{"compound": "fcc Al(111) with one adsorbed Al atom per cell", "system": "111 Å² surface cell", "method": "PBEsol + Boltzmann transport", "remark": "the same calculation in r2SCAN missed its lab check", "1 - p (0 for a specular surface)": 0.555, "resistivity size-effect coefficient per surface, Δρ × t, thick-film limit [μΩ cm nm]": 4.95, "diffuse scattering cross section per defect [Å²]": 7.2, "excess ρ·t over the clean surface for a normalized defect density of 1 nm⁻² [μΩ cm nm]": 0.64}
{"compound": "Al-terminated θ-CuAl2(110) under a thin melt-quenched SiO2 layer deposited with about 4 extra O atoms per nm²", "system": "layer of 43 atoms per nm², mean of 2 samples, cut with its top layer 1.35 Å above the next (Al) layer, termination variant 1, 163 Å² surface cell", "method": "PBEsol + Boltzmann transport", "remark": "the same calculation in r2SCAN missed its lab check on pure metals; a learned potential made the layer", "1 - p (0 for a specular surface)": 0.738, "surface-scattering contribution to the resistivity–thickness product per surface, thick-film limit, averaged over current directions [μΩ cm nm]": 9.22, "excess resistivity × film thickness per surface, thick-film limit, for current flow along [001] [μΩ cm nm]": 8.28, "excess resistivity × film thickness per surface, thick-film limit, for current flow along [1-10] [μΩ cm nm]": 10.17}
{"compound": "single O atom adsorbed on the fcc Ir(110) surface in each periodic cell", "system": "surface unit cell of area 125 Å²", "method": "LAK + Boltzmann transport", "remark": "the same calculation in r2SCAN missed its lab check", "1 - p (0 for a specular surface)": 0.592, "surface-scattering contribution to the resistivity–thickness product per surface, thick-film limit, averaged over current directions [μΩ cm nm]": 4.20, "excess resistivity × film thickness per surface, thick-film limit, for current flow along [1-10] [μΩ cm nm]": 3.25, "excess resistivity × film thickness per surface, thick-film limit, for current flow along [001] [μΩ cm nm]": 5.14, "diffuse scattering cross section per defect [Å²]": 13.6, "excess ρ·t over the clean surface for a normalized defect density of 1 nm⁻² [μΩ cm nm]": 0.96}
{"compound": "single C adsorbate per surface cell on the (010) surface of MnP-type RhSi", "system": "surface unit cell of area 142 Å²", "method": "r2SCAN + Boltzmann transport", "remark": "this method missed its lab check on pure metals", "1 - p (0 for a specular surface)": 0.881, "surface-scattering contribution to the resistivity–thickness product per surface, thick-film limit, averaged over current directions [μΩ cm nm]": 175.54, "excess resistivity × film thickness per surface, thick-film limit, for current flow along [100] [μΩ cm nm]": 298.71, "excess resistivity × film thickness per surface, thick-film limit, for current flow along [001] [μΩ cm nm]": 52.99, "diffuse scattering cross section per defect [Å²]": 21.3, "excess ρ·t over the clean surface for a normalized defect density of 1 nm⁻² [μΩ cm nm]": 42.38}
{"compound": "MnP-type NiSi(010) with one adsorbed O atom per cell", "system": "114 Å² surface cell", "method": "PBEsol + Boltzmann transport", "remark": "the same calculation in r2SCAN missed its lab check on pure metals", "1 - p (0 for a specular surface)": 0.705, "surface-scattering contribution to the resistivity–thickness product per surface, thick-film limit, averaged over current directions [μΩ cm nm]": 15.33, "excess resistivity × film thickness per surface, thick-film limit, for current flow along [100] [μΩ cm nm]": 11.91, "excess resistivity × film thickness per surface, thick-film limit, for current flow along [001] [μΩ cm nm]": 18.76, "diffuse scattering cross section per defect [Å²]": 35.5, "excess ρ·t over the clean surface for a normalized defect density of 1 nm⁻² [μΩ cm nm]": 7.72}
{"compound": "Ru/W(110) (bcc) with one Ru adatom per cell", "system": "surface unit cell of area 114 Å²", "method": "LAK + Boltzmann transport", "remark": "the same calculation in r2SCAN missed its lab check", "1 - p (0 for a specular surface)": 0.279, "surface-scattering contribution to the resistivity–thickness product per surface, thick-film limit, averaged over current directions [μΩ cm nm]": 4.56, "excess resistivity × film thickness per surface, thick-film limit, for current flow along [001] [μΩ cm nm]": 5.87, "excess resistivity × film thickness per surface, thick-film limit, for current flow along [1-10] [μΩ cm nm]": 3.24, "diffuse scattering cross section per defect [Å²]": 28.5, "excess ρ·t over the clean surface for a normalized defect density of 1 nm⁻² [μΩ cm nm]": 4.66}
{"compound": "C54 TiSi2(001) with one adsorbed Ta atom per cell", "system": "157 Å² surface cell, with a the shortest axis and c the longest", "method": "r2SCAN + Boltzmann transport", "remark": "this method missed its lab check on pure metals; the bare face reconstructs in this cell; includes a change of the whole surface's reconstruction", "1 - p (0 for a specular surface)": 0.779, "surface-scattering contribution to the resistivity–thickness product per surface, thick-film limit, averaged over current directions [μΩ cm nm]": 12.79, "excess resistivity × film thickness per surface, thick-film limit, for current flow along [100] [μΩ cm nm]": 14.17, "excess resistivity × film thickness per surface, thick-film limit, for current flow along [010] [μΩ cm nm]": 11.40, "diffuse scattering cross section per defect [Å²]": 81.1, "excess ρ·t over the clean surface for a normalized defect density of 1 nm⁻² [μΩ cm nm]": 13.33}
{"compound": "fcc Cu(100) with one surface Cu vacancy per cell", "system": "surface unit cell of area 102 Å²", "method": "PBEsol + Boltzmann transport", "remark": "the same calculation in r2SCAN missed its lab check", "1 - p (0 for a specular surface)": 0.165, "resistivity size-effect coefficient per surface, Δρ × t, thick-film limit [μΩ cm nm]": 1.89, "diffuse scattering cross section per defect [Å²]": 16.3, "excess ρ·t over the clean surface for a normalized defect density of 1 nm⁻² [μΩ cm nm]": 1.86}